## SiH3CH3 adsorbed on Si-terminated CoSi2(111) precovered with 16.1 Si per nm², 1.12 nm² cell
optB88-vdW//rev-vdW-DF2 results
remark: the same calculation in rev-vdW-DF2 missed its lab check on clean surfaces
adsorption energy (negative if bound): -0.32 eV
change in adsorption energy from the clean surface (positive if weaker): 0.03 eV

## SiH₃N(CH₃)₂ adsorbed on Nb-precovered (16.9 nm⁻²) Si-terminated NbSi₂(10-12), surface cell area 1.53 nm²
rev-vdW-DF2 results
remark: this method missed its lab check on clean surfaces; the surface itself rearranges; the layer rearranges into a lower form than its reference; an adsorbed state may be short-lived; it may split as it lands; the layer is metastable
adsorption energy (negative if bound): -3.18 eV

## H₂ adsorbed on the Si-terminated (011) surface of MnP-type RhSi (axes b < a < c) with 8.8 Cl per nm² adsorbed beforehand, surface cell area 1.58 nm²
optB88-vdW//rev-vdW-DF2 results
remark: the same calculation in rev-vdW-DF2 missed its lab check on clean surfaces
adsorption energy (negative if bound): -0.09 eV

## AlI₃ adsorbed on Al-terminated θ-CuAl₂(001) precovered with 2.2 hexafluoroacetylacetonate groups per square nanometre, 1.83 nm² cell, hfac: hexafluoroacetylacetonate
r2SCAN+rVV10//rev-vdW-DF2 results
remark: the same calculation in rev-vdW-DF2 missed its lab check on clean surfaces; the surface itself rearranges; the layer rearranges into a higher form than its reference, and a lower one may exist; an adsorbed state may be short-lived; the layer has a lower arrangement that the search missed; the search may have missed a lower arrangement of the layer
adsorption energy (negative if bound): -1.04 eV

## ZrCp(NMe2)3 adsorbed on bare GaN(10-10), associative (non-dissociative) adsorption at 0.55 nm⁻²
RPBE-D3//r2SCAN+rVV10 results
remark: not checked against measurements; partly dissociated, with a bond stretched by over 18%
adsorption energy (negative if bound): -3.33 eV

## Si₂Cl₆ on clean In₀.₅Ga₀.₅As(110), associative (non-dissociative) adsorption at 0.69 nm⁻²
HSE06-D3//r2SCAN+rVV10 results
remark: the same calculation in r2SCAN+rVV10 missed its lab check; the alloy is an ordered stand-in; at best metastable, as a reacted form is lower in r2SCAN+rVV10
adsorption energy (negative if bound): -1.31 eV

## I adsorbed on the Co/Si-terminated (100) surface of CoSi with 8.5 preadsorbed Cl atoms per nm², surface cell area 1.17 nm²
optB88-vdW//rev-vdW-DF2 results
remark: the same calculation in rev-vdW-DF2 missed its lab check on clean surfaces; the surface itself rearranges; the layer rearranges into a higher form than its reference, and a lower one may exist
adsorption energy (negative if bound): -0.94 eV
change in adsorption energy from the clean surface (positive if weaker): 1.74 eV

## SiHMe3 adsorbed on bare β-Si3N4(0001), associative (non-dissociative) adsorption at 0.67 nm⁻²
ωB97M-V//r2SCAN+rVV10 results
remark: not checked against measurements; the surface is metastable, as it has a lower form; at best metastable, as a reacted form is lower in r2SCAN+rVV10
adsorption energy (negative if bound): -1.50 eV

## BH₃ precursor or reactant on an unpassivated cubic TaN (100) surface, distorted, associative (non-dissociative) adsorption at 0.65 nm⁻²
rev-vdW-DF2 results
remark: the same calculation in r2SCAN+rVV10 missed its lab check; the thin slab distorts; counts from the monomer, though the vapour can be largely dimers; the surface is metastable, as it has a lower form
adsorption energy (negative if bound): -2.56 eV

## SiH2F2 adsorbed on Si-terminated HfSi(210) (axes b < c < a)
optB88-vdW//rev-vdW-DF2 results
remark: the same calculation in rev-vdW-DF2 missed its lab check; some starts fell apart, so it may be short-lived
adsorption energy (negative if bound): -1.30 eV
formation energy (against HF(g), SiH4(g) and H2(g)): -3.89 eV

## CH3 adsorbed on Al-terminated Al3Ti(110) precovered with 3.6 N(CH3)2 per nm², 1.4 nm² cell
RPBE//rev-vdW-DF2 results
remark: the same calculation in rev-vdW-DF2 missed its lab check on clean surfaces
adsorption energy (negative if bound): -1.46 eV
change in adsorption energy from the clean surface (positive if weaker): 0.15 eV

## HI adsorbed on Mo(110) precovered with 10.7 F per nm², 1.12 nm² cell
optB88-vdW//rev-vdW-DF2 results
remark: the same calculation in rev-vdW-DF2 missed its lab check on clean surfaces; an adsorbed state may be short-lived; the layer has a lower arrangement that the search missed
adsorption energy (negative if bound): -0.62 eV
change in adsorption energy from the clean surface (positive if weaker): 0.26 eV

## SiF₄ on Si-terminated tetragonal WSi₂(112) with 14.5 preadsorbed Si atoms/nm², surface cell area 1.24 nm²
rev-vdW-DF2 results
remark: this method missed its lab check on clean surfaces; an adsorbed state may be short-lived; the search may have missed a lower arrangement of the layer
adsorption energy (negative if bound): -0.25 eV
change in adsorption energy from the clean surface (positive if weaker): -0.04 eV

## GaMe3 adsorbed on bare anatase TiO2(001), coverage 0.78 per nm², intact
r2SCAN+rVV10 results
remark: not checked against measurements; partly dissociated, with a bond stretched by over 18%; the real surface's reconstruction is left out; the surface is metastable, as it has a lower form; a bond of the surface opens
adsorption energy (negative if bound): -1.78 eV

## CH3 adsorbed on Ru/Si-terminated CsCl-type RuSi(110) precovered with 3.1 PF3 per nm², surface cell area 0.97 nm²
r2SCAN+rVV10//rev-vdW-DF2 results
remark: the same calculation in rev-vdW-DF2 missed its lab check on clean surfaces
adsorption energy (negative if bound): -1.68 eV
change in adsorption energy from the clean surface (positive if weaker): 0.00 eV

## atomic Br adsorbed on bare monoclinic ZrO2(-111), coverage 0.75 per nm²
ωB97M-V//r2SCAN+rVV10 results
remark: not checked against measurements
adsorption energy (negative if bound): -0.92 eV
adsorption energy (against half a free Br2 molecule): 0.10 eV